Computed values

Calculations on a Ga atom (with a share of the trapped electrons; neighbours O at 1.85, 1.87 and 1.91 Å; nearest metal In at 2.68 Å; 3.06 Å from the defect) at an O vacancy holding one H (charge -1; as H on metal; the missing O was bonded to 1 In, 2 Ga and 1 Zn; nearest metals Zn at 1.9 Å, Ga at 1.9 Å, In at 2.5 Å, Ga at 2.9 Å and Ga at 3.1 Å) in amorphous InGaZnO4 (a-InGaZnO4) with r²SCAN (remark: not checked against measurements; a learned potential made the glass; it may ionize in a larger cell; metals trap two of the electrons, and in HSE06 such forms are almost never as stable as charge +1; includes a lasting rearrangement of the glass; without the cell's charged background, about 0.2 eV higher per unit of positive charge; with the core hole its sign may differ) yield a Ga 1s BE shift (initial state only) vs. mean Ga BE of the defect-free film of -0.21 eV and a ΔEB(Ga 1s, initial state) with respect to the same site in the defect-free cell of -0.36 eV.
With HSE, we obtain for Si on C's site near the interface of nitrided SiO2 on the polar faces of 4H-SiC (3.8 Å into the 4H-SiC from interface 1, the Si face, (0001), of 4H-SiC against nitrided SiO2, at a site bonded to 4 Si) (remark: one site in one model; shallow levels aren't counted) an equilibrium charge state for EF = E_VBM of 4H-SiC of 1 e and a defect charge state with the Fermi level at the conduction band edge of 4H-SiC of 0.00 e.
With harmonic transition-state theory on r2SCAN+rVV10//rev-vdW-DF2, we obtain for the loss of one O atom from adsorbed MoO2F2 to the Mo(110) surface, leaving MoOF2* and O*, at a NH precoverage of 10.7 per nm² (surface cell area 1.12 nm²) (remark: the same calculation in rev-vdW-DF2 missed its lab check on clean surfaces' barriers; the layer rearranges into a higher form than its reference, and a lower one may exist; the barrier may be too high, as the path starts above the reactants' lowest state; the saddle has no imaginary mode on a rigid slab; the saddle is mainly another motion than the bond's breaking; may be too fast, as any rise to the separated fragments isn't counted) a log10 k_fwd (s⁻¹) at 200 °C of 3.9, a log10 k_fwd (s⁻¹) at 300 °C of 5.4 and a log10 k_fwd (s⁻¹) at 400 °C of 6.5.
With LAK on r2SCAN geometries, we obtain for an O atom (neighbours Ga at 1.83 Å (which has 4 O), Zn at 1.92 Å (4 O), Zn at 1.92 Å (4 O); 3.45 Å from the defect) at an O vacancy (charge +2; the missing O was bonded to 4 Zn; nearest metals Zn at 2.2 Å, Zn at 2.5 Å, Zn at 2.6 Å, Ga at 3.3 Å and Ga at 3.6 Å) in amorphous indium gallium zinc oxide with an atomic ratio of In:Ga:Zn = 1:1:2 (remark: such values missed their lab check; a learned potential made the glass) a ¹⁷O NMR quadrupolar coupling parameter C_Q of 4.10 MHz and an EFG asymmetry parameter η of 0.36.
With rev-vdW-DF2//r2SCAN+rVV10, we obtain for the etch step *Zr + *OH + HBr(g) → *Zr-Br + H2O(g) (HBr turning OH into H2O; once the site has reacted with 1 HBr) on pristine monoclinic ZrO2(001) (1.07 nm² surface cell) (remark: not checked against measurements; other bonds change too; the surface is metastable, as it has a lower form) a relative energy of the separated products (separated reactants = 0) of -0.12 eV, a reaction energy before product desorption (relative to isolated reactants) of -1.29 eV and a desorption energy of the gas-phase product of 1.17 eV.
Calculations on rhenium substituting for gallium (ReGa) in CuAu-I ordered GaInAs2 (ordered alloy, ground-state structure in each charge state) with r²SCAN (remark: not checked against measurements) yield a lowest eigenvalue of the elastic dipole tensor in charge state +1, with the Fermi level at the VBM (positive for lattice expansion) of -1.0 eV, a second-largest principal value of the elastic dipole tensor Pij at q = +1 with the Fermi level at the valence band edge (positive sign for expansion) of 1.1 eV and a most positive principal value of the elastic dipole tensor for charge state +1, Fermi level pinned at the VBM (positive for an expansive defect) of 1.1 eV.
Calculations on the cleavage of the Si-C bond of SiF3-CH2NH2 by water in aqueous solution, with SiF3-CH2NH2 as a cluster model of a low-k film as made or after a plasma (3 additional explicit water molecules, pure water, associative mechanism) with ωB97M-V/SMD//B3LYP-D4 (remark: this method missed its lab check) yield a reactant complex (RC) electronic energy relative to infinitely separated reactants of -27.6 kJ mol⁻¹, an E_elec rel. to isolated reactants (TS1, Si-O formation/H transfer) of -17.8 kJ mol⁻¹, an electronic energy of the first intermediate (adduct) relative to the separated reactants of -118.8 kJ mol⁻¹, an E_elec of the Si–O bond-forming transition state TS2 relative to the sum of the isolated reactant energies of -87.5 kJ mol⁻¹, a ΔE_elec of INT2 (adduct) vs. separated reactants of -92.9 kJ mol⁻¹ and an electronic energy of TS3 (Si–C bond cleavage and H transfer) relative to separated reactants of 21.9 kJ mol⁻¹.
Calculations on an ordered monolayer of the carboxylic acid C12H25NO2 (R-COOH → RCOO* + H*, R = 11-aminoundecyl, H* on a surface anion) on bare GaN(10-10) surface (grafting density 2.43 molecules/nm², 2 per simulation cell) with optB88-vdW on rev-vdW-DF2 geometries (remark: not checked against measurements) yield a ΔE_rxn per molecule (vs uncoated surface + gas, negative if favourable) of -4.75 eV.
Calculations on a surface Si atom (bonded to 2 Si and Ge, and to Sn of the adsorbate; 0.1 Å below the adsorbate-free surface's top heavy atom) beside the adsorbed product of the step Si-H* + Sn(NMe2)4 → Si-Sn(NMe2)3* + HNMe2 on H/Si0.5Ge0.5(100)-(2×1) with two H per dimer, one on each atom (surface coverage 0.82 nm⁻²) with HSE06 ΔSCF on r2SCAN+rVV10 geometries (remark: its lab check passed, but had no case like this; one random arrangement of the alloy; the product may have lower forms) yield a BE(Si 2p3/2) relative to E_vac of the surface prior to adsorption (single-line experimental calibration) of 104.10 eV and a Si 2p3/2 CLS relative to the substrate component of 0.10 eV.
Calculations on a Ge vacancy near the interface of pseudomorphic Si on Si0.75Ge0.25(001) (in the Si0.75Ge0.25, 7.5 Å away from interface 1, site bonded to 2 germanium and 2 silicon atoms) with HSE (remark: one site in one model; includes a wider rearrangement of the stack; this method missed its lab check) yield a vertical transition level relative to the valence band maximum of Si0.75Ge0.25, q = +1 → 0 of 0.25 eV, a relaxation energy after the vertical transition from charge +1 to 0 of 0.16 eV, a vertical transition level relative to the valence band maximum of Si0.75Ge0.25, q = 0 → +1 of -0.16 eV, a relaxation energy after the vertical transition from charge 0 to +1 of 0.25 eV and a mass-weighted structural difference between the equilibrium geometries in charge states +1 and 0 of 6.2 amu^½ Å.
With r2SCAN+rVV10, we obtain for a freestanding 6-cation-layer (100) slab cleaved from bulk C2/m β-Ga2O3 (2×1 slab with H2O adsorbed on both sides, 5 per 35 Å² on each, indexed to a 12.2 × 3.0 × 5.8 Å cell) (remark: not checked against measurements; some molecules are loosely bound and turn easily; sensitive to the arrangement of H) an average bond length of 3-fold coordinated O at the surface with the higher vacuum level of 1.93 angstrom, a mean atoms-in-molecules (AIM) charge per O atom bonded to 3 cations at the face whose vacuum level lies higher of -1.30 e, a mean bond length of OH with 1 nearest-neighbour cation at the face of higher vacuum energy of 1.93 angstrom, an avg. Bader charge of 1-fold cation-coordinated OH on the slab face with higher E_vac of -0.67 e, an avg. bond length of OH bound to 3 cations (higher-E_vac face) of 2.12 angstrom and an average Bader charge of OH bridging 3 cations on the termination with the higher vacuum level of -0.66 e.
Calculations on the breaking of the Si-N bond by HF2⁻(aq) in SiN_x modeled as the cluster Si(OH)3-NHSiH3 (4 extra explicit H2O, [etchant] = 1 M, associative pathway) with ωB97M-V/SMD//B3LYP-D4 (remark: this method missed its lab check) yield a ΔG of the reactant complex vs. separated reactants (25 °C) of 20.7 kJ mol⁻¹, a Gibbs free energy difference ΔG at 25 °C of transition state 1 (Si-F formation accompanied by H transfer) with respect to the sum of the isolated reactants of 45.7 kJ mol⁻¹, a free-energy difference at 25 °C (first intermediate, an adduct, minus separated reactants) of 31.1 kJ mol⁻¹, a G_rel of the 2nd TS (H transfer, 25 °C, reference: reactants at infinite separation) of 49.7 kJ mol⁻¹, a free energy of intermediate 2 (an adduct) with respect to the isolated reactants at 25 °C of -1.5 kJ mol⁻¹ and a Gibbs energy ΔG of the Si–N bond-breaking transition state TS3 at 25 °C referenced to infinitely separated reactants of 0.0 kJ mol⁻¹.
Calculations on V_O–S complex near the a-HfO2/a-SiO2 interface (0.3 Å into the a-HfO2 from interface 1) with TASK (remark: one site in one model; a metastable level in HSE06; the glass itself may hold the carrier; includes a wider rearrangement of the stack; an unsure charge correction; the same calculation in HSE06 missed its lab check) yield a +3/+2 trap level above the valence band edge of amorphous HfO2 of 0.79 eV.
With r²SCAN, we obtain for an O atom (neighbours Ga at 1.87 Å (which has 4 O), In at 2.11 Å (5 O), In at 2.19 Å (6 O); 2.53 Å from the defect) at an O vacancy (charge +2; the missing O was bonded to 3 Ga; nearest metals Ga at 1.9 Å, Ga at 2.2 Å, Ga at 2.6 Å, In at 2.8 Å and Ga at 3.1 Å) in a-InGaO (In:Ga = 1:2) (remark: not checked against measurements; a learned potential made the glass; includes a lasting rearrangement of the glass; without the cell's charged background, about 0.2 eV higher per unit of positive charge; with the core hole its sign may differ) an O 1s BE shift (initial state only) vs. mean O BE of the defect-free film of 0.40 eV and a ΔEB(O 1s, initial state) with respect to the same site in the defect-free cell of 0.54 eV.
With rev-vdW-DF2, we obtain for Ir(100) with adsorbed CH2C(O)CCHC a d(C_ads–Ir_surf), shortest of 1.95 angstrom, a d(O_ads–Ir_surf), shortest of 2.07 angstrom, a d_max(C-C) within the adsorbate of 1.49 angstrom, a d_C–H of the adsorbed species of 1.09 angstrom and a d_C–O of the adsorbed species of 1.32 angstrom.
With r2SCAN+rVV10//rev-vdW-DF2, we obtain for C2H5 adsorbed on Ru(0001) precovered with 1.9 chd per nm² (1.59 nm² cell, chd: 1,3-cyclohexadiene) (remark: the same calculation in rev-vdW-DF2 missed its lab check on clean surfaces; the clean surface's cell may differ in width) a change in adsorption energy relative to the clean surface (positive = weaker binding) of 0.25 eV.
Calculations on atomic oxygen adsorbed on the (100) surface of TiN (Fm-3m) (O at the terrace centre of unreconstructed vicinal (501) (terraces 10.5 Å, step line [010]), one O every 8.4 Å of step, coordination 1 N + 2 Ti, all of the terrace) with GGA-PBEsol yield a height relative to the unrelaxed terrace of 1.22 angstrom and a nearest O–N separation of 1.45 angstrom.
Calculations on the aqueous cleavage of the Si-P bond of SiF3-PH2 (a cluster model of phosphorus-doped silicon) by HF2⁻ (3 further explicit waters, etchant at 1 mol/L, associative path) with LC-ωPBE-D3(BJ)/SMD//B3LYP-D4 (remark: this method missed its lab check) yield a Gibbs free energy of the product complex relative to the separated reactants at 25 °C of -114.1 kJ mol⁻¹.
Calculations on gaseous SO3 (name: sulfur trioxide) with binary-encounter-Bethe (BEB) theory on G0W0 levels//ωB97X-D3(BJ) (remark: not checked against measurements) yield an electron-impact ionisation rate coefficient for Maxwellian electrons at kT = 2 eV of 2.7e-17 m³/s, an electron-impact ionisation rate coefficient for Maxwellian electrons at kT = 3 eV of 3.9e-16 m³/s, an electron-impact ionisation rate coefficient for Maxwellian electrons at kT = 5 eV of 4.1e-15 m³/s and an electron-impact ionisation rate coefficient for Maxwellian electrons at kT = 10 eV of 3e-14 m³/s.
Calculations on HfCp(NMe2)3 adsorbed on bare InP(110) (adsorbed without dissociation, 0.68/nm²) with rev-vdW-DF2//r2SCAN+rVV10 (remark: the same calculation in r2SCAN+rVV10 missed its lab check) yield an adsorption energy E_ads (negative = exothermic) of -1.11 eV.
With r2SCAN on HSE06 geometries, we obtain for the gallium–hafnium complex (GaAl–HfAl) in θ-Al2O3 (charge 0, spin 1/2, on the Al site with 4 O at a mean 1.77 Å and the Al site with 6 O at a mean 1.93 Å, about C1 symmetry, nucleus: O with 2 Al at 1.76 to 1.80 Å and 1 Ga at 1.87 Å, 3.24 Å from the atom with the most spin) (remark: this charge is never the stable one) a ¹⁷O quadrupolar coupling constant CQ of 4.10 MHz and a spin density integrated over the atom's Voronoi cell of 0.116 electrons.
Calculations on a Hf atom (bonded to 4 N, and to O and N of the surface) of intact adsorbed Hf(NMe2)4 on amino-functionalized (001) facet of monoclinic-phase HfO2, carrying 3.8 NH2 bridges and 3.8 OH bridges per nm² (surface coverage 0.95 nm⁻²) with r2SCAN on r2SCAN+rVV10 geometries (remark: the surface is metastable, as it has a lower form; at best metastable, as a reacted form is lower) yield a ground-state q_Bader(Hf) of 2.44 e, a Bader charge on core-ionised Hf, counting the hole's positive charge of 2.45 e and a Bader electron gain ΔN of the adsorbate in response to core ionization (overestimates the transferred charge) of 0.24.
With LAK on r2SCAN geometries, we obtain for a Zn atom (bonded to 4 O; 3.37 Å from the defect) at an O vacancy holding one H (charge -1; as H on metal; the missing O was bonded to 2 In and 2 Zn; nearest metals Zn at 1.9 Å, In at 2.1 Å, In at 2.3 Å, Zn at 2.7 Å and Zn at 3.2 Å) in amorphous In-Zn oxide (In:Zn = 1:2) (remark: such values missed their lab check; a learned potential made the glass; it may ionize in a larger cell; metals trap two of the electrons, and in HSE06 such forms are almost never as stable as charge +1) a zinc-67 quadrupolar coupling C_Q of 19.0 MHz.
Calculations on nitrogen segregated at the Rh(111)∥TiN(001) coincidence interface (one impurity atom per 1.00 nm², near-coincidence match of 16:11 surface cells, in-plane rotation 4.3°, misfit accommodated by straining TiN 2.4% and -0.8%) with GGA-PBEsol (remark: not checked against measurements; an idealized interface, with no sites tried inside the TiN) yield a min E_seg vs. interstitial solute in bulk Rh (E_seg < 0: segregation favored) of -1.10 eV.
With GGA-PBEsol, we obtain for the band of the rock of CH3 bonded to Al and Rh (the higher in wavenumber of 2 such; one mode per cell) at the reacting site after the step AlMe3 → AlMe2* + Me* on uncovered (111) face of rhodium (cell area 1.0 nm²) (remark: such values missed their lab check in r2SCAN+rVV10; the product may have lower forms) a harmonic frequency ω of 691 cm-1.
Calculations on cyclo[CH(SiCl)CHCHCHCH] adsorbed on Si-terminated Mo5Si3(110) with rev-vdW-DF2 yield a shortest silicon-silicon bond from adsorbate to surface of 2.45 angstrom, a d(Si_ads–Mo_surf), shortest of 2.48 angstrom, a d(C_ads–Si_surf), shortest of 1.93 angstrom, a d_Cl–Si of the adsorbed species of 2.10 angstrom, a d_Si–C of the adsorbed species of 1.92 angstrom and a d_max(C-C) within the adsorbate of 1.56 angstrom.
With vdW-DF2, we obtain for W(NtBu)2(NMe2)2 adsorbed on bare Pt(111) (adsorbed without dissociation, 0.60/nm²) (remark: the same calculation in r2SCAN+rVV10 missed its lab check) an adsorption energy E_ads (negative = exothermic) of -1.92 eV.
Calculations on an O atom (bonded to 2 In and 2 Zn; 3.15 Å from the defect) at an O vacancy (charge +2; the missing O was bonded to 1 In and 3 Zn; nearest metals Zn at 2.3 Å, Zn at 2.3 Å, Zn at 2.5 Å, In at 2.5 Å and Zn at 3.1 Å) in a-InZnO (In:Zn = 1:3) with HSE06 on r2SCAN geometries (remark: such values missed their lab check; a learned potential made the glass; includes a lasting rearrangement of the glass) yield a ¹⁷O NMR quadrupolar coupling parameter C_Q of 1.73 MHz.
With PBE0-D3(BJ)//ωB97X-D3(BJ), we obtain for the gas-phase VCl4···Al(C2H5)3 adduct formed prior to ligand exchange to V(C2H5)Cl3 and Al(C2H5)2Cl (spin multiplicity 2) (remark: not checked against measurements) a ΔH(298 K) relative to separated reactants of -29.4 kJ mol⁻¹.
With rev-vdW-DF2, we obtain for HCHO* → CH2* + O* on Al/Cu-terminated θ-CuAl2(101) (remark: not checked against measurements) a reaction energy for separately adsorbed reactants and products of -1.31 eV.
With optB88-vdW//rev-vdW-DF2, we obtain for the elementary step SiH3Cl* → SiH2Cl* + H* on the Ni/Si-terminated NiSi(111) surface precovered by 1.3 iPr-amd nm⁻² (1.54 nm² cell, iPr-amd: N,N'-diisopropylacetamidinate) (remark: the same calculation in rev-vdW-DF2 missed its lab check on clean surfaces' barriers; getting through the layer probably has a higher barrier; no saddle, as the path falls straight to the products) a maximum energy along the proposed path relative to the separately adsorbed products of 1.29 eV and an apparent activation energy along the proposed path, relative to the reactant in the gas phase of -0.29 eV.
Calculations on a Zn atom (bonded to 4 O; 3.31 Å from the defect) at an O vacancy holding one H (charge -1; as H on metal; the missing O was bonded to 1 In and 2 Zn; nearest metals Zn at 1.6 Å, Zn at 1.8 Å, In at 1.8 Å, Zn at 2.8 Å and In at 2.9 Å) in amorphous indium gallium zinc oxide with an atomic ratio of In:Ga:Zn = 1:1:4 with r²SCAN (remark: not checked against measurements; a learned potential made the glass; metals trap two of the electrons, and in HSE06 such forms are almost never as stable as charge +1; without the cell's charged background, about 0.2 eV higher per unit of positive charge; with the core hole its sign may differ) yield a Zn 1s BE shift (initial state only) vs. mean Zn BE of the defect-free film of 0.06 eV and a ΔEB(Zn 1s, initial state) with respect to the same site in the defect-free cell of -0.07 eV.